Relaxed structures from a DFT study of Al(MeCp)I adsorbed on Al-terminated D023-ZrAl3(110)

They can include metastable forms and reference structures, such as a clean host or a free molecule. Learned potentials proposed many of the starting structures, and made any amorphous part.

A slab (Al67C6H7IZr18), relaxed in rev-vdW-DF2 with the first 48 atoms held:
99
Lattice="12.1265 0 0 -0.2084 12.1247 0 0 0 25" pbc="T T F"
Al 6.063 0 6
Al 0.993 1.01 6
Al 8.05 2.021 6
Al 2.979 3.031 6
Al 10.036 4.042 6
Al 4.966 5.052 6
Al -0.104 6.062 6
Al 6.952 7.073 6
Al 1.882 8.083 6
Al 8.938 9.094 6
Al 3.869 10.104 6
Al 10.925 11.114 6
Al 3.529 0.505 7.417
Zr 10.662 1.439 7.417
Zr 5.437 2.602 7.417
Al 0.444 3.537 7.417
Al 7.502 4.546 7.417
Zr 2.508 5.481 7.417
Zr 9.41 6.644 7.417
Al 4.416 7.579 7.417
Al 11.474 8.588 7.417
Zr 6.481 9.523 7.417
Zr 1.256 10.685 7.417
Al 8.389 11.62 7.417
Al 6.063 0 8.834
Al 0.993 1.01 8.834
Al 8.05 2.021 8.834
Al 2.979 3.031 8.834
Al 10.036 4.042 8.834
Al 4.966 5.052 8.834
Al -0.104 6.062 8.834
Al 6.952 7.073 8.834
Al 1.882 8.083 8.834
Al 8.938 9.094 8.834
Al 3.869 10.104 8.834
Al 10.925 11.114 8.834
Zr 3.451 0.581 10.25
Al 10.584 1.516 10.25
Al 5.515 2.525 10.25
Zr 0.522 3.46 10.25
Zr 7.423 4.623 10.25
Al 2.43 5.558 10.25
Al 9.488 6.567 10.25
Zr 4.495 7.502 10.25
Zr 11.396 8.665 10.25
Al 6.403 9.599 10.25
Al 1.334 10.608 10.25
Zr 8.467 11.543 10.25
Al 8.051 2.02 11.585
Al 10.032 4.04 11.588
Al 12.015 6.072 11.565
Al 1.893 8.088 11.583
Al 3.859 10.1 11.61
Al 5.85 12.119 11.587
Al 1.006 1.017 11.702
Al 2.983 3.031 11.68
Al 4.985 5.075 11.72
Al 6.938 7.062 11.726
Al 8.949 9.106 11.727
Al 10.913 11.088 11.724
Zr 10.662 1.429 13.042
Zr 5.459 2.599 13.039
Zr 2.489 5.493 13.023
Zr 9.41 6.627 13.05
Zr 6.468 9.532 13.065
Zr 1.264 10.685 13.129
Al 3.466 0.605 13.364
Al 0.508 3.46 13.39
Al 7.434 4.609 13.41
Al 4.45 7.535 13.417
Al 11.423 8.605 13.353
Al 8.437 11.56 13.399
Al 6.072 0.013 14.245
Al 8.063 2.021 14.239
Al 10.03 4.02 14.237
Al 11.996 6.011 14.206
Al 1.863 7.981 14.304
Al 3.909 10.136 14.276
Al 2.996 3.068 14.447
Al 4.965 5.069 14.543
Al 0.963 1.056 14.598
Al 6.933 7.058 14.553
Al 8.959 9.097 14.553
Al 10.883 11.11 14.57
Al 1.354 10.405 15.842
H 3.926 0.819 16.71
H 0.557 2.392 16.831
C 0.66 1.318 17.001
H 10.644 0.649 17.099
I 1.554 7.962 17.136
C 11.696 0.412 17.243
H 3.209 2.355 17.258
C 1.868 0.672 17.353
C 3.23 1.271 17.439
C -0.117 11.326 17.682
C 1.339 11.444 17.71
H 11.443 10.446 17.981
H 1.993 10.823 18.324
H 3.659 1.104 18.44

A slab (Al67C6H7IZr18), relaxed in rev-vdW-DF2 with the first 48 atoms held:
99
Lattice="12.1265 0 0 -0.2084 12.1247 0 0 0 25" pbc="T T F"
Al 6.063 0 6
Al 0.993 1.01 6
Al 8.05 2.021 6
Al 2.979 3.031 6
Al 10.036 4.042 6
Al 4.966 5.052 6
Al -0.104 6.062 6
Al 6.952 7.073 6
Al 1.882 8.083 6
Al 8.938 9.094 6
Al 3.869 10.104 6
Al 10.925 11.114 6
Al 3.529 0.505 7.417
Zr 10.662 1.439 7.417
Zr 5.437 2.602 7.417
Al 0.444 3.537 7.417
Al 7.502 4.546 7.417
Zr 2.508 5.481 7.417
Zr 9.41 6.644 7.417
Al 4.416 7.579 7.417
Al 11.474 8.588 7.417
Zr 6.481 9.523 7.417
Zr 1.256 10.685 7.417
Al 8.389 11.62 7.417
Al 6.063 0 8.834
Al 0.993 1.01 8.834
Al 8.05 2.021 8.834
Al 2.979 3.031 8.834
Al 10.036 4.042 8.834
Al 4.966 5.052 8.834
Al -0.104 6.062 8.834
Al 6.952 7.073 8.834
Al 1.882 8.083 8.834
Al 8.938 9.094 8.834
Al 3.869 10.104 8.834
Al 10.925 11.114 8.834
Zr 3.451 0.581 10.25
Al 10.584 1.516 10.25
Al 5.515 2.525 10.25
Zr 0.522 3.46 10.25
Zr 7.423 4.623 10.25
Al 2.43 5.558 10.25
Al 9.488 6.567 10.25
Zr 4.495 7.502 10.25
Zr 11.396 8.665 10.25
Al 6.403 9.599 10.25
Al 1.334 10.608 10.25
Zr 8.467 11.543 10.25
Al 6.066 0 11.592
Al 8.051 2.019 11.588
Al 10.041 4.045 11.593
Al -0.102 6.074 11.57
Al 1.871 8.079 11.553
Al 3.871 10.098 11.588
Al 0.999 1.019 11.69
Al 2.972 3.027 11.699
Al 4.983 5.075 11.742
Al 6.943 7.06 11.72
Al 8.95 9.109 11.728
Al 10.904 11.1 11.728
Zr 1.264 10.678 13.036
Zr 10.649 1.445 13.054
Zr 5.445 2.604 13.057
Zr 2.49 5.506 13.124
Zr 9.419 6.635 13.055
Zr 6.475 9.536 13.057
Al 3.442 0.583 13.333
Al 0.538 3.417 13.365
Al 7.478 4.592 13.353
Al 4.505 7.533 13.357
Al 11.413 8.642 13.42
Al 8.443 11.565 13.403
Al 6.054 0.013 14.249
Al 8.046 2.018 14.242
Al 11.961 6.025 14.2
Al 1.897 8.174 14.166
Al 3.877 10.145 14.236
Al 10.037 4.024 14.251
Al 6.95 7.048 14.544
Al 0.942 0.928 14.566
Al 3.083 3.047 14.586
Al 5.067 5.034 14.576
Al 8.944 9.11 14.553
Al 10.898 11.095 14.555
Al 2.428 5.904 15.825
I 2.109 1.857 16.933
H 4.937 8.18 17.082
H 2.159 8.707 17.163
H 0 7.093 17.273
C 2.166 7.644 17.401
C 1.027 6.799 17.48
H 5.471 6.607 17.723
C 3.332 6.878 17.707
C 1.472 5.49 17.804
C 4.726 7.406 17.836
H 0.852 4.603 17.909
C 2.897 5.538 17.95
H 3.541 4.699 18.207
H 4.866 7.861 18.829

A slab (Al67C6H7IZr18), relaxed in rev-vdW-DF2 with the first 48 atoms held:
99
Lattice="12.1265 0 0 -0.2084 12.1247 0 0 0 25" pbc="T T F"
Al 6.063 0 6
Al 0.993 1.01 6
Al 8.05 2.021 6
Al 2.979 3.031 6
Al 10.036 4.042 6
Al 4.966 5.052 6
Al -0.104 6.062 6
Al 6.952 7.073 6
Al 1.882 8.083 6
Al 8.938 9.094 6
Al 3.869 10.104 6
Al 10.925 11.114 6
Al 3.529 0.505 7.417
Zr 10.662 1.439 7.417
Zr 5.437 2.602 7.417
Al 0.444 3.537 7.417
Al 7.502 4.546 7.417
Zr 2.508 5.481 7.417
Zr 9.41 6.644 7.417
Al 4.416 7.579 7.417
Al 11.474 8.588 7.417
Zr 6.481 9.523 7.417
Zr 1.256 10.685 7.417
Al 8.389 11.62 7.417
Al 6.063 0 8.834
Al 0.993 1.01 8.834
Al 8.05 2.021 8.834
Al 2.979 3.031 8.834
Al 10.036 4.042 8.834
Al 4.966 5.052 8.834
Al -0.104 6.062 8.834
Al 6.952 7.073 8.834
Al 1.882 8.083 8.834
Al 8.938 9.094 8.834
Al 3.869 10.104 8.834
Al 10.925 11.114 8.834
Zr 3.451 0.581 10.25
Al 10.584 1.516 10.25
Al 5.515 2.525 10.25
Zr 0.522 3.46 10.25
Zr 7.423 4.623 10.25
Al 2.43 5.558 10.25
Al 9.488 6.567 10.25
Zr 4.495 7.502 10.25
Zr 11.396 8.665 10.25
Al 6.403 9.599 10.25
Al 1.334 10.608 10.25
Zr 8.467 11.543 10.25
Al 6.066 0 11.592
Al 8.051 2.019 11.588
Al 10.041 4.045 11.593
Al -0.103 6.074 11.569
Al 1.87 8.079 11.553
Al 3.87 10.098 11.588
Al 0.998 1.019 11.69
Al 2.972 3.027 11.699
Al 4.982 5.075 11.743
Al 6.943 7.06 11.72
Al 8.95 9.109 11.728
Al 10.904 11.1 11.728
Zr 1.264 10.678 13.035
Zr 10.649 1.445 13.054
Zr 5.444 2.605 13.057
Zr 2.488 5.505 13.124
Zr 9.418 6.635 13.055
Zr 6.474 9.536 13.057
Al 3.442 0.582 13.333
Al 0.537 3.416 13.365
Al 7.476 4.592 13.354
Al 4.504 7.533 13.357
Al 11.412 8.642 13.419
Al 8.443 11.565 13.404
Al 6.054 0.013 14.249
Al 8.045 2.018 14.242
Al 11.958 6.025 14.198
Al 1.897 8.175 14.166
Al 3.877 10.145 14.236
Al 10.036 4.024 14.25
Al 6.948 7.048 14.546
Al 0.942 0.927 14.566
Al 3.083 3.047 14.586
Al 5.065 5.035 14.578
Al 8.944 9.11 14.553
Al 10.898 11.095 14.555
Al 2.406 5.898 15.823
I 2.114 1.853 16.933
H 4.872 8.213 17.074
H 2.084 8.703 17.156
H -0.05 7.056 17.264
C 2.108 7.641 17.396
C 0.982 6.778 17.473
H 5.427 6.651 17.723
C 3.284 6.892 17.704
C 1.445 5.477 17.799
C 4.67 7.44 17.832
H 0.838 4.581 17.904
C 2.87 5.546 17.948
H 3.525 4.717 18.209
H 4.805 7.903 18.823

A slab (Al67C6H7IZr18), relaxed in rev-vdW-DF2 with the first 48 atoms held:
99
Lattice="12.1265 0 0 -0.2084 12.1247 0 0 0 25" pbc="T T F"
Al 6.063 0 6
Al 0.993 1.01 6
Al 8.05 2.021 6
Al 2.979 3.031 6
Al 10.036 4.042 6
Al 4.966 5.052 6
Al -0.104 6.062 6
Al 6.952 7.073 6
Al 1.882 8.083 6
Al 8.938 9.094 6
Al 3.869 10.104 6
Al 10.925 11.114 6
Al 3.529 0.505 7.417
Zr 10.662 1.439 7.417
Zr 5.437 2.602 7.417
Al 0.444 3.537 7.417
Al 7.502 4.546 7.417
Zr 2.508 5.481 7.417
Zr 9.41 6.644 7.417
Al 4.416 7.579 7.417
Al 11.474 8.588 7.417
Zr 6.481 9.523 7.417
Zr 1.256 10.685 7.417
Al 8.389 11.62 7.417
Al 6.063 0 8.834
Al 0.993 1.01 8.834
Al 8.05 2.021 8.834
Al 2.979 3.031 8.834
Al 10.036 4.042 8.834
Al 4.966 5.052 8.834
Al -0.104 6.062 8.834
Al 6.952 7.073 8.834
Al 1.882 8.083 8.834
Al 8.938 9.094 8.834
Al 3.869 10.104 8.834
Al 10.925 11.114 8.834
Zr 3.451 0.581 10.25
Al 10.584 1.516 10.25
Al 5.515 2.525 10.25
Zr 0.522 3.46 10.25
Zr 7.423 4.623 10.25
Al 2.43 5.558 10.25
Al 9.488 6.567 10.25
Zr 4.495 7.502 10.25
Zr 11.396 8.665 10.25
Al 6.403 9.599 10.25
Al 1.334 10.608 10.25
Zr 8.467 11.543 10.25
Al 8.052 2.021 11.583
Al 10.032 4.04 11.587
Al 12.015 6.073 11.565
Al 1.894 8.088 11.585
Al 3.86 10.099 11.601
Al 5.852 12.119 11.59
Al 1.004 1.017 11.704
Al 2.985 3.033 11.68
Al 4.986 5.075 11.719
Al 6.939 7.061 11.726
Al 8.95 9.107 11.726
Al 10.912 11.088 11.732
Zr 5.458 2.598 13.043
Zr 2.49 5.496 13.024
Zr 9.411 6.628 13.05
Zr 10.661 1.429 13.052
Zr 6.471 9.531 13.064
Zr 1.272 10.678 13.111
Al 11.425 8.608 13.347
Al 3.456 0.606 13.366
Al 0.514 3.458 13.394
Al 7.434 4.611 13.412
Al 4.45 7.537 13.417
Al 8.435 11.561 13.393
Al 6.068 0.012 14.249
Al 8.06 2.021 14.236
Al 10.032 4.025 14.236
Al 11.998 6.014 14.206
Al 1.862 7.991 14.31
Al 3.91 10.138 14.257
Al 3.004 3.078 14.445
Al 4.966 5.075 14.542
Al 0.952 1.045 14.608
Al 6.934 7.061 14.553
Al 8.964 9.1 14.556
Al 10.883 11.104 14.562
Al 1.375 10.45 15.837
H 10.124 1.145 16.701
H 0.71 2.431 16.797
H 3.107 1.195 16.88
C 0.876 1.371 17.005
C 2.142 0.75 17.12
I 1.55 8.015 17.14
C 12.002 0.472 17.515
C 1.742 11.556 17.626
C 10.549 0.782 17.654
C 0.313 11.417 17.884
H 9.769 12.023 17.97
H 2.527 10.961 18.095
H -0.164 10.55 18.339
H 10.389 1.578 18.4

A slab (Al67C6H7IZr18), relaxed in rev-vdW-DF2 with the first 48 atoms held:
99
Lattice="12.1265 0 0 -0.2084 12.1247 0 0 0 25" pbc="T T F"
Al 6.063 0 6
Al 0.993 1.01 6
Al 8.05 2.021 6
Al 2.979 3.031 6
Al 10.036 4.042 6
Al 4.966 5.052 6
Al -0.104 6.062 6
Al 6.952 7.073 6
Al 1.882 8.083 6
Al 8.938 9.094 6
Al 3.869 10.104 6
Al 10.925 11.114 6
Al 3.529 0.505 7.417
Zr 10.662 1.439 7.417
Zr 5.437 2.602 7.417
Al 0.444 3.537 7.417
Al 7.502 4.546 7.417
Zr 2.508 5.481 7.417
Zr 9.41 6.644 7.417
Al 4.416 7.579 7.417
Al 11.474 8.588 7.417
Zr 6.481 9.523 7.417
Zr 1.256 10.685 7.417
Al 8.389 11.62 7.417
Al 6.063 0 8.834
Al 0.993 1.01 8.834
Al 8.05 2.021 8.834
Al 2.979 3.031 8.834
Al 10.036 4.042 8.834
Al 4.966 5.052 8.834
Al -0.104 6.062 8.834
Al 6.952 7.073 8.834
Al 1.882 8.083 8.834
Al 8.938 9.094 8.834
Al 3.869 10.104 8.834
Al 10.925 11.114 8.834
Zr 3.451 0.581 10.25
Al 10.584 1.516 10.25
Al 5.515 2.525 10.25
Zr 0.522 3.46 10.25
Zr 7.423 4.623 10.25
Al 2.43 5.558 10.25
Al 9.488 6.567 10.25
Zr 4.495 7.502 10.25
Zr 11.396 8.665 10.25
Al 6.403 9.599 10.25
Al 1.334 10.608 10.25
Zr 8.467 11.543 10.25
Al 8.05 2.018 11.591
Al 10.042 4.04 11.586
Al -0.099 6.073 11.556
Al 1.871 8.08 11.575
Al 3.865 10.098 11.594
Al 5.856 12.123 11.588
Al 1.006 1.021 11.724
Al 2.959 3.015 11.737
Al 4.97 5.061 11.7
Al 6.944 7.068 11.69
Al 8.953 9.115 11.728
Al 10.91 11.104 11.727
Zr 9.418 6.637 13.037
Zr 10.648 1.446 13.058
Zr 5.436 2.595 13.058
Zr 2.483 5.494 13.127
Zr 6.474 9.537 13.052
Zr 1.264 10.676 13.054
Al 3.486 0.521 13.347
Al 7.42 4.635 13.339
Al 0.488 3.452 13.353
Al 4.534 7.487 13.362
Al 11.419 8.65 13.408
Al 8.447 11.567 13.403
Al 6.067 0.002 14.242
Al 8.037 2.03 14.248
Al 9.994 4.033 14.233
Al 11.931 6.054 14.168
Al 1.916 8.14 14.209
Al 3.884 10.099 14.253
Al 1.018 1.014 14.553
Al 3.003 2.919 14.565
Al 4.95 4.953 14.586
Al 7.032 7.132 14.565
Al 8.958 9.12 14.554
Al 10.911 11.105 14.553
Al 2.046 5.432 15.831
I 6.093 5.998 16.933
H 11.627 7.905 16.857
H 11.44 5.142 17.194
H 1.055 8.68 17.257
C 0.366 5.288 17.431
H 1.142 3.183 17.538
C 1.327 4.251 17.625
C 1.006 6.548 17.612
C 0.349 7.891 17.559
C 2.577 4.866 17.911
C 2.382 6.285 17.878
H 3.154 7.035 18.039
H 3.52 4.355 18.087
H -0.041 8.161 18.555

A slab (Al67C6H7IZr18), relaxed in rev-vdW-DF2 with the first 48 atoms held:
99
Lattice="12.1265 0 0 -0.2084 12.1247 0 0 0 25" pbc="T T F"
Al 6.063 0 6
Al 0.993 1.01 6
Al 8.05 2.021 6
Al 2.979 3.031 6
Al 10.036 4.042 6
Al 4.966 5.052 6
Al -0.104 6.062 6
Al 6.952 7.073 6
Al 1.882 8.083 6
Al 8.938 9.094 6
Al 3.869 10.104 6
Al 10.925 11.114 6
Al 3.529 0.505 7.417
Zr 10.662 1.439 7.417
Zr 5.437 2.602 7.417
Al 0.444 3.537 7.417
Al 7.502 4.546 7.417
Zr 2.508 5.481 7.417
Zr 9.41 6.644 7.417
Al 4.416 7.579 7.417
Al 11.474 8.588 7.417
Zr 6.481 9.523 7.417
Zr 1.256 10.685 7.417
Al 8.389 11.62 7.417
Al 6.063 0 8.834
Al 0.993 1.01 8.834
Al 8.05 2.021 8.834
Al 2.979 3.031 8.834
Al 10.036 4.042 8.834
Al 4.966 5.052 8.834
Al -0.104 6.062 8.834
Al 6.952 7.073 8.834
Al 1.882 8.083 8.834
Al 8.938 9.094 8.834
Al 3.869 10.104 8.834
Al 10.925 11.114 8.834
Zr 3.451 0.581 10.25
Al 10.584 1.516 10.25
Al 5.515 2.525 10.25
Zr 0.522 3.46 10.25
Zr 7.423 4.623 10.25
Al 2.43 5.558 10.25
Al 9.488 6.567 10.25
Zr 4.495 7.502 10.25
Zr 11.396 8.665 10.25
Al 6.403 9.599 10.25
Al 1.334 10.608 10.25
Zr 8.467 11.543 10.25
Al 8.05 2.018 11.584
Al 10.037 4.048 11.591
Al -0.1 6.073 11.594
Al 1.866 8.083 11.598
Al 3.876 10.093 11.571
Al 5.86 12.122 11.588
Al 0.99 1.006 11.674
Al 2.975 3.031 11.689
Al 4.986 5.081 11.748
Al 6.942 7.059 11.721
Al 8.955 9.108 11.726
Al 10.905 11.094 11.721
Zr 10.645 1.445 13.045
Zr 6.484 9.532 13.05
Zr 1.274 10.671 13.036
Zr 5.448 2.602 13.051
Zr 2.477 5.507 13.101
Zr 9.418 6.634 13.056
Al 0.516 3.435 13.345
Al 3.461 0.564 13.367
Al 7.455 4.605 13.375
Al 4.485 7.536 13.366
Al 11.445 8.629 13.373
Al 8.459 11.554 13.417
Al 6.066 0.004 14.241
Al 8.04 2.019 14.24
Al 10.025 4.03 14.248
Al 3.888 10.129 14.207
Al 11.961 6.037 14.268
Al 1.902 8.139 14.324
Al 0.962 0.969 14.466
Al 3.061 2.983 14.546
Al 5.02 5.034 14.591
Al 6.939 7.054 14.551
Al 8.968 9.101 14.553
Al 10.917 11.086 14.55
Al 2.223 5.393 15.789
H 1.19 9.463 16.616
H 4.541 7.834 16.782
H 11.245 7.752 16.766
C 1.265 8.402 16.854
C 0.156 7.507 16.992
I 2.215 2.807 17.188
H 3.808 9.407 17.189
C 2.438 7.748 17.278
C 3.801 8.335 17.432
C 0.628 6.287 17.471
C 2.078 6.395 17.622
H 0.03 5.416 17.737
H 2.669 5.775 18.299
H 4.157 8.222 18.469
